Calculated properties

compound; space group; functional; remark; formation energy [eV per atom]
HfGeO4; Pc; SevenNet-l3i5 (machine-learned potential); -; -2.54
cubic Ag3NO4; No. 218; DFT-PBEsol; -; -0.10
Ag3Cu2PdSn2; R3m; DFT-r2SCAN; doubtful: it includes the strain energy of another functional's geometry; 0.04
RuIr2Co; C2/m; MACE-MPA-0 (machine-learned potential); -; 0.04
tetragonal SnTiPb2O6; No. 107; DFT-PBE; doubtful: it includes the strain energy of another functional's geometry; -1.86
trigonal GeSiC; No. 156; revTPSS; doubtful: it includes the strain energy of another functional's geometry; 1.14
cubic InNa; No. 221; DFT-PBE; -; -0.07
NiGe; P213; MACE-MPA-0 (machine-learned potential); -; -0.19